PBEsol on r2SCAN geometries predicts that substitutional gold on an nickel site in a-Ni60Nb40 (arithmetic mean over sites) (remark: the same calculation in r2SCAN missed its lab check; a learned potential made the glass; only 2 sites gave a value; sites were chosen for an easy hop of the host's atom) has a ΔQ relative to Ni self-diffusion (ΔEm − Eb, vacancy mechanism, Eb > 0 for attraction) of -0.37 eV.